When (001)-oriented polar orthorhombic Hf₀.₅Zr₀.₅O₂ (space group Pca2_1) between short-circuited titanium-terminated TiN(111) electrodes (8 cation planes thick, ordered alloy, rock-salt TiN strained to fit the film, abrupt single-domain model, polarization counted from cubic fluorite, with Ti in place of all the outermost cations at its top interface, at the bottom electrode) is calculated with spin-polarized r2SCAN+rVV10 on geometries relaxed without spin (remark: the same calculation in r2SCAN+rVV10 missed its lab check; sensitive to spin; electrons in the film probably pin an interface's barrier; includes any change in the interface's bonding), the change in the electron barrier on polarization switching (pointing away from the electrode minus toward it) is 0.43 eV.

When the short-circuited Rh/o-Hf₀.₅Zr₀.₅O₂/Rh heterostructure (polar Pca2_1 phase, all layers (111)-oriented) (6 cation planes thick, ordered alloy, fcc Rh strained to fit the film, abrupt single-domain model, polarization counted from cubic fluorite, with 1/2 N added for each outermost cation at its top interface, at the top electrode) is calculated with LDA on r2SCAN+rVV10 geometries (remark: the same calculation in r2SCAN+rVV10 missed its lab check; includes any change in the interface's bonding), the change in the electron barrier on polarization switching (pointing away from the electrode minus toward it) is 0.28 eV.

We ran PBEsol on r2SCAN+rVV10 geometries on a shorted capacitor of polar (Pca21) Hf0.5Zr0.5O2 (111) between Pt(111) electrodes (10 cation planes thick, ordered alloy, fcc Pt strained to fit the film, abrupt single-domain model, polarization counted from cubic fluorite) (remark: the same calculation in r2SCAN+rVV10 missed its lab check; an electrode reconstructed; includes any change in the interface's bonding) and found that its change in the electron barrier on polarization switching (pointing away from the electrode minus toward it) is 0.02 eV.

We ran LDA on r2SCAN+rVV10 geometries on a T-phase (P4mm) PbTiO₃ (001) layer between two grounded Cr (001) contacts (16 cation planes thick, ending in TiO2 below and PbO above, bcc Cr strained to fit the film, abrupt single-domain model, at the bottom electrode) (remark: the same calculation in r2SCAN+rVV10 missed its lab check; carriers spilled into the film in r2SCAN+rVV10, so barriers and fields reflect a pinned band edge, not the interface; sensitive to the k-mesh; includes any change in the interface's bonding) and found that its change in the electron barrier on polarization switching (pointing away from the electrode minus toward it) is 0.43 eV.

When an MFM capacitor of tetragonal (P4mm) PbZr₀.₅Ti₀.₅O₃ (001) with its TiC(001) top and bottom electrodes shorted (16 cation planes thick, ending in (Zr,Ti)O2 below and PbO above, ordered alloy, rock-salt TiC strained to fit the film, abrupt single-domain model, at the top electrode) is calculated with LDA on r2SCAN+rVV10 geometries (remark: the same calculation in r2SCAN+rVV10 missed its lab check; the electrode is strained by up to 7.7%; carriers spilled into the film in r2SCAN+rVV10, so barriers and fields reflect a pinned band edge, not the interface; includes any change in the interface's bonding), the change in the electron barrier on polarization switching (pointing away from the electrode minus toward it) is 1.47 eV.

We ran TASK on r2SCAN+rVV10 geometries on a shorted capacitor of polar (Pca21) HfO2 (111) between Ru(0001) electrodes (6 cation planes thick, hcp Ru strained to fit the film, abrupt single-domain model, polarization counted from cubic fluorite, with 1/2 O added and 1/2 H added for each outermost cation at its top interface, at the top electrode) (remark: the same calculation in r2SCAN+rVV10 missed its lab check; includes any change in the interface's bonding) and found that its change in the electron barrier on polarization switching (pointing away from the electrode minus toward it) is 0.18 eV.

When a shorted capacitor of polar (Pca21) ZrO2 (001) between W(110) electrodes (8 cation planes thick, bcc W strained to fit the film, abrupt single-domain model, polarization counted from cubic fluorite, with 1/2 O added for each outermost cation at its top interface, at the top electrode) is calculated with RPBE on r2SCAN+rVV10 geometries (remark: the same calculation in r2SCAN+rVV10 missed its lab check; includes any change in the interface's bonding), the change in the electron barrier on polarization switching (pointing away from the electrode minus toward it) is 0.21 eV.

We ran r2SCAN+rVV10 on a short-circuited TaC(111)/Ga₀.₆₇Sc₀.₃₃N(0001)/TaC(111) capacitor with a wurtzite film and Ta-terminated electrodes (8 cation planes thick, ordered alloy with zigzag chains of the rarer cation, rock-salt TaC strained to fit the film, abrupt single-domain model) (remark: this method missed its lab check; includes any change in the interface's bonding) and found that its change in the electron barrier on polarization switching (pointing away from the electrode minus toward it) is 0.81 eV and its effective screening length is 0.033 Å.